{"compound": "hydroxylated α-Al2O3(0001), with 15.3 bridging OH per nm²", "system": "ordered monolayer of the silanetriol C12H12O3Si (O-H* + R-Si(OH)3 → O-Si(OH)2R* + H2O, R = biphenyl-4-yl), 5.11 molecules per nm², 2 per cell", "method": "optB88-vdW on rev-vdW-DF2 geometries", "remark": "not checked against measurements; the silanes aren't cross-linked", "reaction energy per molecule relative to the uncoated surface and gas-phase molecules (negative = favorable) [eV]": -0.09}
{"compound": "1H-NbS2 monolayer, free-standing, with one top-side S point vacancy and one Bi atom", "method": "r2SCAN+rVV10 on rev-vdW-DF2 geometries", "remark": "not checked against measurements; from below, a trap on the path costs more to leave; noisy, as this method makes the sheet falsely magnetic", "penetration barrier from above, relative to the landing site [eV]": 4.99, "crossing barrier from the lower face to the upper face, with the landed adatom as initial state [eV]": 4.20}
{"compound": "the reaction TiI* + H* → Ti* + HI* on Al-terminated Al3Ti(110)", "method": "harmonic transition-state theory on rev-vdW-DF2", "remark": "this method missed its lab check on barriers; a lower minimum lies just before the saddle", "log10 k_fwd (s⁻¹ per site, unit coverages) at 200 °C": -9.7, "log10 k_fwd (s⁻¹ per site, unit coverages) at 300 °C": -5.7, "log10 k_fwd (s⁻¹ per site, unit coverages) at 400 °C": -2.8}
{"compound": "gas-phase reaction HfI4 + Si(OH)3(Si(OH)3) → Hf(Si(OH)3)I3 + SiI(OH)3", "system": "second reactant: a molecular model of an oxygen vacancy, which is an Si-Si bond; surface modeled: silica", "method": "ωB97X-D3(BJ)", "length of the new silicon–iodine bond in the second reaction product [Å]": 2.43, "Mayer's bond order for the new silicon-iodine bond in the second-listed product": 1.08, "Hirshfeld charge of the silicon atom in the second product [e]": 0.48}
{"compound": "GaAs", "space_group": "F-43m, no. 216", "system": "sheared along [11-2] on (111) with all other stress components relaxed to a constant 2 GPa hydrostatic tension, stress and strain in excess of their hydrostatic values", "method": "r²SCAN", "bond distance r_Ga–As (bond with the largest elongation, shear strain 17.5%) [Å]": 2.509, "bond distance r_Ga–As (bond with the largest elongation, shear strain 21%) [Å]": 2.521, "bond distance r_Ga–As (bond with the largest elongation, shear strain 24.5%) [Å]": 2.534, "bond distance r_Ga–As (bond with the largest elongation, shear strain 28%) [Å]": 2.548, "bond distance r_Ga–As (bond with the largest elongation, shear strain 31.5%) [Å]": 2.559, "bond distance r_Ga–As (bond with the largest elongation, shear strain 35%) [Å]": 2.571}
{"compound": "AlN(0001) with a mixed 3:1 NH2:NH3 termination, one group on every top Al atom", "system": "reaction N-H* + HfCp(OMe)3 → N-Hf(C5H5)(OMe)2* + MeOH (HfCp(OMe)3 = (cyclopentadienyl)trimethoxohafnium), supercell area of 1.00 nm²", "method": "ωB97M-V//r2SCAN+rVV10", "remark": "r2SCAN+rVV10 missed its lab check on barriers; a lower path may exist; the polar slab has an unscreened field", "energy barrier with respect to the adsorbed state [eV]": 1.29, "transition-state energy referenced to the reactants at infinite separation [eV]": 0.41}
{"compound": "bulk MgO crystal", "space_group": "Fm-3m", "system": "etch reaction MgO(s) + 2 Hacac(g) → Mg(acac)2(g) + H2O(g)", "method": "rev-vdW-DF2//r2SCAN+rVV10", "remark": "only r2SCAN+rVV10 has a lab check's verdict", "ΔE_overall per atom removed [eV]": 0.23}
{"compound": "β-Si3N4(0001) with 6.0 NH2 and 6.0 NH per nm²", "system": "C atom (in C5H13O2Si; bonded to 3 H and O; 3.2 Å above the adsorbate-free surface's top heavy atom) of the adsorbed product of the step N-H* + Si(nPr)(OMe)3 → N-Si(nPr)(OMe)2* + MeOH, coverage 0.67 per nm²", "method": "PBEsol ΔSCF on r2SCAN+rVV10 geometries", "remark": "its lab check passed, but had no case like this; the product may have lower forms", "C 1s XPS peak position on a binding-energy scale zeroed at the adsorbate-free surface's vacuum level and calibrated with one measured line [eV]": 291.10}